Computed values

We ran r2SCAN+rVV10 on bis(ethylcyclopentadienyl)ruthenium adsorbed on a full inhibitor layer of C6H6 (bound by C6H6 → C6H6*; 2.5 per nm²), less one molecule per cell, on bare Ru(0001) (1.57 nm² cell) and found that its nearest-neighbor distance from the molecule's H to surface Ru is 2.37 Å, its height of the precursor Ru atom above the topmost heavy atom of the undisturbed layer is 3.0 Å and its net QTAIM (Bader) charge of the adsorbed species is -0.03 e.